When PtF4 [Fdd2, No. 43] is calculated with DFT (r2SCAN), the cohesive energy with spin-orbit coupling is 3.20 eV/atom.

We ran r2SCAN+rVV10 on PtO2 [Cmce] and found that its cohesive energy with spin-orbit coupling is 4.38 eV/atom.

When Mg3IrO6 [R-3, No. 148] is calculated with DFT (r2SCAN), the cohesive energy with spin-orbit coupling is 4.93 eV/atom.

When HfP2S6 [R3, No. 146] is calculated with r2SCAN+rVV10, the cohesive energy with spin-orbit coupling is 4.31 eV/atom.

When PtSi3P2 [P1, No. 1] is calculated with DFT (r2SCAN), the cohesive energy with spin-orbit coupling is 4.77 eV/atom.

We ran DFT (r2SCAN) on Ca2Hf7O16 [R-3, No. 148] and found that its cohesive energy with spin-orbit coupling is 7.41 eV/atom.

When Cu3Ta7O19 [P63/m] is calculated with DFT (r2SCAN), the cohesive energy with spin-orbit coupling is 6.74 eV/atom.

When orthorhombic LaTaO4 is calculated with DFT (r2SCAN), the cohesive energy with spin-orbit coupling is 7.30 eV/atom.